{"compound": "PdNi3", "space_group": "Pmmm", "method": "MACE-MPA-0 (machine-learned potential)", "formation energy [eV/atom]": 0.04}
{"compound": "TaLi₂SbO₆", "space_group": "R3̄, No. 148", "method": "DFT-PBE", "remark": "without LO-TO splitting", "maximum zone-center phonon frequency (no LO-TO splitting) [1/cm]": 823}
{"compound": "wurtzite MgTe", "space_group": "P63mc", "system": "(10-10) surface, 4.0 Å film", "method": "HSE06@PBE", "E_vac − E_VBM [eV]": 6.32}
{"compound": "3C-aluminum nitride(110)", "system": "15.6 Å thick film", "method": "PBE0@PBE", "calculated energy gap [eV]": 4.72, "measured": "bulk AlN (zincblende, F-43m): band gap 5.4 eV (298 K)"}
{"compound": "LiAg₂Cl₂Br(112̄0)", "space_group": "P3m1, No. 156", "system": "5.8 Å thick film", "method": "DFT-HSE06", "EA [eV]": 3.98}
{"compound": "titanium dioxide (anatase)", "system": "N_O, substituted fraction x = 1/20", "method": "DFT-PBE", "unit-cell edge length a [Å]": 3.813, "unit cell dimension c [Å]": 9.702, "mean dopant–neighbour distance over the 3 closest atoms [Å]": 2.006, "volumetric strain based on volume per atom [%]": 0.416}
{"compound": "TaNbPN", "space_group": "P1", "method": "DFT-PBEsol", "excess enthalpy over a mechanical mixture of Imm2 TaNbP₂ and Imm2 TaNbN₂ [meV per atom]": 352.5}
{"compound": "anti-CdI2-type Ti2O", "space_group": "P-3m1", "system": "(10-10) surface, 5.2 Å film", "method": "MACE-MPA-0 (machine-learned potential)", "surface energy per unit area [J/m^2]": 2.04}
{"compound": "In₂CS", "space_group": "R3m, No. 160", "method": "PET-OMat-S (machine-learned potential)", "formation energy [eV/atom]": 0.25}
{"compound": "GaIn₃Se₄", "space_group": "Pm, No. 6", "method": "HSE06+D3(BJ)-ATM", "calculated energy gap [eV]": 1.06}
{"compound": "SnTiO₄(010)", "space_group": "Cmmm, No. 65", "system": "10.1 Å thick film", "method": "DFT (LDA)", "EA [eV]": 5.91}
{"compound": "NiCo₂Ir(110)", "space_group": "Pmmm, No. 47", "system": "6.3 Å thick film", "method": "PW91", "remark": "not the ground state", "N(E) within ~0.2 eV of EF [states/eV per atom]": 1.417, "spin polarization around the Fermi energy [%]": -35.55, "largest on-site spin moment [μB]": 1.833}
{"compound": "In₄Te₂SeS", "space_group": "Pm, No. 6", "method": "PBE+D3(BJ)", "atomic volume [Å^3/atom]": 31.6}
{"compound": "Si₄Ge₃Sn", "space_group": "P3m1, No. 156", "system": "neutral Va_Si (next to 4 Si), 32-site supercell", "method": "DFT-PBE", "N(E) within ~0.4 eV of EF [states/eV per atom]": 0.152}
{"compound": "ferroelectric orthorhombic hafnium oxide(100)", "system": "10.5 Å thick film", "method": "DFT-PBE", "mean NN distance [Å]": 2.023, "height difference between the highest and lowest nuclei in the film [Å]": 10.30, "smallest interatomic separation [Å]": 1.978}
{"compound": "zincblende copper(I) chloride", "method": "r2SCAN+D3(BJ)", "remark": "doubtful: it includes the strain energy of another functional's geometry", "formation energy [eV/atom]": -0.54, "measured": "formation enthalpy -134.7 kJ/mol (zincblende, 298 K)"}
{"compound": "Pt5NiGe3Si", "space_group": "Amm2", "method": "DFT-r2SCAN", "N(E) within ~0.4 eV of EF [states/eV per atom]": 0.389}
{"compound": "Ga₃Pd₇(010)", "space_group": "C2/m, No. 12", "system": "4.1 Å thick film", "method": "DFT-PBE", "surface energy per unit area [J/m^2]": 1.35}
{"compound": "Na3AgF4", "space_group": "Pm-3m", "method": "DFT-PBEsol", "formation energy [eV/atom]": -2.22}
{"compound": "BN", "space_group": "Fmm2", "method": "DFT (LDA)", "mh* (harmonic average over directions) [m_e]": 0.910}
{"compound": "α-HGaO₂(010)", "system": "4.5 Å thick film", "method": "DFT (LDA)", "E_vac − E_VBM [eV]": 8.59}
{"compound": "Al₂GaAs₃", "space_group": "P3m1, No. 156", "system": "neutral As_Ga, relative to the pure elements, supercell of 24 atoms", "method": "DFT (LDA)", "E_f [eV]": 2.04}
{"compound": "Cu₃BeO₄", "space_group": "P3m1, No. 156", "method": "PW91", "N(E) within ~0.4 eV of EF [states/eV per atom]": 0.843, "largest on-site spin moment [μB]": 0.042}
{"compound": "HfTaSe₄", "space_group": "P2/m, No. 10", "system": "ultrathin sheet, 1 layer thick", "method": "PBE+D3(BJ)", "formation energy [eV/atom]": -0.92}